Simulation summary

Within MACE-MPA-0 (machine-learned potential), CoHf2 (space group I4/mcm, tetragonal) is found to have a shear modulus (Hill average) of 35.09 GPa, a Young's modulus (Hill average) of 96.56 GPa, an elastic constant C11 of 190.9 GPa, an elastic constant C12 of 144.6 GPa, an elastic constant C13 of 84.56 GPa and an elastic constant C33 of 175.6 GPa.
Within MACE-MPA-0 (machine-learned potential), Al3Zn (space group Cmmm, orthorhombic) is found to have a shear modulus (Hill average) of 19.96 GPa, a Young's modulus (Hill average) of 54.91 GPa, a Poisson's ratio (Hill average) of 0.375, a longitudinal speed of sound in a polycrystal of 5.174 km/s, a transverse speed of sound in a polycrystal of 2.311 km/s and an elastic Debye temperature of 306.5 K.
Within PBEsol, CdPbCaO2Br2 (space group Cm, monoclinic) is found to have a shear modulus (Hill average) of 16.26 GPa, a Young's modulus (Hill average) of 43.22 GPa, a Poisson's ratio (Hill average) of 0.329, a longitudinal speed of sound in a polycrystal of 3.236 km/s and a transverse speed of sound in a polycrystal of 1.633 km/s.
Within PET-OMAD-S (machine-learned potential), Cu4IrRh (space group P4/mmm, tetragonal) is found to have a shear modulus (Hill average) of 84.99 GPa, a Young's modulus (Hill average) of 223.5 GPa, an elastic constant C11 of 305.4 GPa, an elastic constant C12 of 162.4 GPa, an elastic constant C13 of 161.1 GPa and an elastic constant C33 of 241.5 GPa.
Within HSE06, Co2In3 (space group P-3m1) (remark: doubtful) is found to have a shear modulus (Hill average) of 31.08 GPa, a Young's modulus (Hill average) of 79.95 GPa, an elastic constant C11 of 112.5 GPa, an elastic constant C12 of 46.79 GPa, an elastic constant C13 of 28.93 GPa and an elastic constant C33 of 126.5 GPa.
AuPS2 (space group Pm, monoclinic) was studied in BEEF-vdW, where its shear modulus (Hill average) equals 10.76 GPa, its Young's modulus (Hill average) equals 26.73 GPa and its Poisson's ratio (Hill average) equals 0.242.
Within PET-OMat-S (machine-learned potential), ordered Al0.25In0.75S (space group Pm-3m, cubic) is found to have a shear modulus (Hill average) of 20.21 GPa, a Young's modulus (Hill average) of 54.27 GPa, an elastic constant C11 of 84.59 GPa, an elastic constant C12 of 43.91 GPa, an elastic constant C44 of 20.12 GPa and a Poisson's ratio (Hill average) of 0.343.
Within PET-OMat-S (machine-learned potential), AlAuIn2Sb2P2 (space group P1, triclinic) is found to have a shear modulus (Hill average) of 20.67 GPa, a Young's modulus (Hill average) of 54.53 GPa, a Poisson's ratio (Hill average) of 0.319, a longitudinal speed of sound in a polycrystal of 3.652 km/s, a transverse speed of sound in a polycrystal of 1.882 km/s and an elastic Debye temperature of 209.1 K.